Computed values

formula & symmetry & system & method & remark & result \\
\hline
wurtzite cadmium monosulfide & - & Au_Cd & DD-RSH-CAM & spin-orbit coupling matters here, and is left out; less sure for a partly filled d or f shell; a lower state may be missing; this method missed its lab check & transition level above valence band (+2/0) 0.56 eV; transition level below conduction band (+2/0) 2.25 eV; transition level above valence band (0/-1) 1.23 eV; transition level below conduction band (0/-1) 1.58 eV \\
polar orthorhombic hafnium(IV) oxide & Pca21 & C_O, on the O site with 4 Hf neighbours at a mean 2.18 Å, net spin 1 μB at charge +5 and 0 μB at charge +4 & HISS & it has rearranged away from the named sites; one charge is never the lowest (negative U); an unsure charge correction; a lower structure may be missing; this method missed its lab check & transition level above valence band (+5/+4) 2.17 eV; transition level below conduction band (+5/+4) 4.80 eV \\
cubic strontium titanium trioxide & - & Pd_Sr & hybrid DFT (HSE06) & less sure for a partly filled d or f shell; a charge may not be stable; the host's gap is unsure & transition level above valence band (+2/+1) 0.94 eV; transition level below conduction band (+2/+1) 2.39 eV; transition level above valence band (+1/0) 1.11 eV; transition level below conduction band (+1/0) 2.22 eV \\
zincblende Si0.5Ge0.5 & - & Au_Si, an ordered alloy, net spin 0 μB at charge -1 and 1 μB at charge -2 & DFT (r2SCAN) & the spin is unsure; the same atoms are lower as another defect; one charge would lose its carrier to a band; this method missed its lab check & transition level above valence band (-1/-2) 0.79 eV; transition level below conduction band (-1/-2) -0.02 eV \\
zinc-blende GaP & F-43m & Zr on Ga's site, net spin 1 μB at charge 0 and 2 μB at charge -1 & DD-r²SCAN & - & transition level above valence band (0/-1) 1.95 eV; transition level below conduction band (0/-1) 0.40 eV \\
ordered Hf0.5Zr0.5O2 & Pc & Fe_Hf, net spin 6 μB at charge 0 and 5 μB at charge -1 & hybrid DFT (HSE06) & the same atoms are lower as another defect; the spin is unsure & transition level above valence band (0/-1) 0.86 eV; transition level below conduction band (0/-1) 4.76 eV \\
hexagonal boron nitride & - & C_N, net spin 1 μB at charge 0 and 0 μB at charge -1 & hybrid DFT (HSE06) & - & transition level above valence band (0/-1) 2.43 eV; transition level below conduction band (0/-1) 3.12 eV \\
alpha-aluminum(III) oxide & R-3c & As_O, net spin 1 μB at charge +2 and 0 μB at charge +1 & DFT (r2SCAN) & one charge is never the lowest (negative U); this method missed its lab check & transition level above valence band (+2/+1) 2.29 eV; transition level below conduction band (+2/+1) 4.86 eV \\
adjacent substitutional manganese (on the tungsten site) and oxygen (on the selenium site) in free-standing monolayer 2H-WSe2 & - & - & r²SCAN+rVV10 & such values missed their lab check & transition level above valence band (+1/0) 0.09 eV; transition level below conduction band (+1/0) 1.61 eV; transition level relative to the vacuum level (+1/0) -5.25 eV; transition level above valence band (0/-1) 1.19 eV; transition level below conduction band (0/-1) 0.51 eV; transition level relative to the vacuum level (0/-1) -4.15 eV \\
carbon & Fd-3m & (B_C–Be_C) defect complex, in its lowest form at each charge & DD-r²SCAN & - & transition level above valence band (0/-1) 0.82 eV; pressure coefficient of the transition level's height above the valence band (0/-1) -2 meV/GPa; pressure coefficient of the transition level's depth below the conduction band (0/-1) 7 meV/GPa \\
monoclinic gallium sesquioxide & - & (Ti_Ga–Zn_Ga) defect complex, in its lowest form at each charge & DD-r²SCAN & its two charges lie on unlike sites or axes; not checked against measurements & transition level above valence band (+1/0) 1.30 eV; pressure coefficient of the transition level's height above the valence band (+1/0) -3 meV/GPa; pressure coefficient of the transition level's depth below the conduction band (+1/0) 48 meV/GPa \\
Ni replacing one P atom in isolated phosphorene & - & - & r²SCAN+rVV10 with spin–orbit coupling & such values missed their lab check & transition level above valence band (0/-1) 0.63 eV; transition level below conduction band (0/-1) 0.40 eV; transition level relative to the vacuum level (0/-1) -4.57 eV \\
gallium mononitride & - & (Fe_Ga–In_Ga) defect complex, net spin 5 μB at charge 0 and 4 μB at charge -1, in a metastable form at charge -1 & DFT (r2SCAN) & one charge would lose its carrier to a band; this method missed its lab check & transition level above valence band (0/-1) 2.50 eV; transition level below conduction band (0/-1) -0.13 eV \\
nitrogen adatom on free-standing single-layer 1T-ZrS2 & - & - & dielectric-dependent range-separated hybrid r²SCAN & the same atoms are lower as another defect; such values missed their lab check & transition level above valence band (+1/0) 1.12 eV; transition level below conduction band (+1/0) 1.74 eV; transition level relative to the vacuum level (+1/0) -6.39 eV; transition level above valence band (0/-1) 1.93 eV; transition level below conduction band (0/-1) 0.93 eV; transition level relative to the vacuum level (0/-1) -5.58 eV \\
4H-carborundum & - & (As_Si–V_Si) defect complex, on the quasi-cubic site of Si and the quasi-cubic site of Si, net spin 2 μB at charge -1 and 1 μB at charge -2 & hybrid DFT (HSE06) & the spin is unsure & transition level above valence band (-1/-2) 2.30 eV; transition level below conduction band (-1/-2) 0.84 eV \\
zinc monoxide & - & (Ag_Zn–V_O) defect complex, net spin 0 μB at charge +1 and 1 μB at charge 0 & hybrid DFT (HSE06) & one charge is never the lowest (negative U) & transition level above valence band (+1/0) 1.68 eV; transition level below conduction band (+1/0) 0.86 eV \\
Aurivillius-phase strontium bismuth tantalum oxide & Cmc21 & K_i & r²SCAN with HSE06 band edges + a hydrogenic model with r²SCAN's band mass & a lower state may be missing; the host's gap is unsure & transition level above valence band (+1/0) 3.77 eV; transition level below conduction band (+1/0) 0.00 eV \\
ordered Ga0.75Al0.25P & P-43m & Ag_Ga, an ordered alloy & r²SCAN with HSE06 band edges & less sure for a partly filled d or f shell; may be too deep; a charge may not be stable & transition level above valence band (+1/0) 0.11 eV; transition level below conduction band (+1/0) 2.18 eV \\
Al7BN8 & Cm & Cr_Al, an ordered alloy, on the 4b site with 4 N neighbours at a mean 1.90 Å & hybrid DFT (HSE06) & less sure for a partly filled d or f shell; the host's gap may be too narrow; this method missed its lab check & transition level above valence band (-1/-2) 4.48 eV; transition level below conduction band (-1/-2) 0.57 eV \\
gold interstitial in amorphous HfSiO4 & - & mean over cells' lowest sites & DD-PBE0 on r²SCAN geometries & not checked against measurements; a learned potential made the glass & transition level above valence band (+3/+2) 1.62 eV; transition level above valence band (+2/+1) 2.04 eV; transition level above valence band (+1/-1) 4.48 eV \\
orthorhombic diantimony triselenide & Pnma & Ni_i & G0W0@r²SCAN + r²SCAN+rVV10 relaxation energies & a lower state may be missing; less sure for a partly filled d or f shell; a charge may not be stable; not converged with the cell's size; not checked against measurements & transition level above valence band (+2/+1) 0.36 eV \\
ordered In0.125Al0.875N & Cm & Li_Al, an ordered alloy, on the 2a site with 4 N neighbours at a mean 1.91 Å & DD-RSH-CAM & - & transition level above valence band (+4/+3) 0.71 eV; transition level below conduction band (+4/+3) 4.50 eV; transition level above valence band (+3/+1) 0.74 eV; transition level below conduction band (+3/+1) 4.48 eV; transition level above valence band (+1/0) 0.81 eV; transition level below conduction band (+1/0) 4.40 eV \\
ordered Ga0.125Al0.875N & Cm & Mn_i, an ordered alloy & hybrid DFT (HSE06) & a lower state may be missing; less sure for a partly filled d or f shell; the host's gap may be too narrow; this method missed its lab check & transition level above valence band (+3/+2) 0.51 eV; transition level below conduction band (+3/+2) 4.72 eV; transition level above valence band (+2/+1) 2.68 eV; transition level below conduction band (+2/+1) 2.55 eV; transition level above valence band (+1/0) 4.10 eV; transition level below conduction band (+1/0) 1.13 eV \\
nickel interstitial in amorphous La2O3 & - & mean over cells' lowest sites & DD-PBE0 on r²SCAN geometries & not checked against measurements; a learned potential made the glass & transition level above valence band (+3/+2) 1.24 eV; transition level above valence band (+2/+1) 2.77 eV \\